First-principles data

monoclinic ZrO₂ (No. 14), pair made of substitutional Nb on the Zr site and substitutional Cl on the O site (Nb_Zr–Cl_O), charge -1, spin 1/2, on the O site with 3 Zr at a mean 2.09 Å, about C1 symmetry, nucleus: Zr with 7 O at 2.06 to 2.30 Å, 3.4 Å from the atom with the most spin / HSE (remark: hardly checked against measurements for such a metal; the isotropic part is numerically unsure by about 3 MHz; the isotropic part lacks core polarization) / principal ⁹¹Zr hyperfine value (smallest in size) -4.68 MHz / principal ⁹¹Zr hyperfine value (middle in size) -5.90 MHz / principal ⁹¹Zr hyperfine value (largest in size) -6.37 MHz
ordered Hf₀.₅Zr₀.₅O₂ (No. 7), pair made of substitutional Ti on the Hf site and substitutional Sc on the Hf site (Ti_Hf–Sc_Hf), polar orthorhombic phase, Hf and Zr in alternate (001) planes, charge 0, spin 1/2, about C1 symmetry, nucleus: Zr with 7 O at 2.02 to 2.29 Å, 2.28 Å from the atom with the most spin / HSE (remark: hardly checked against measurements for such a metal; a lower, rearranged state exists; the isotropic part is numerically unsure by about 3 MHz; the isotropic part lacks core polarization) / principal ⁹¹Zr hyperfine value (smallest in size) 6.82 MHz / principal ⁹¹Zr hyperfine value (middle in size) 7.53 MHz / principal ⁹¹Zr hyperfine value (largest in size) 8.12 MHz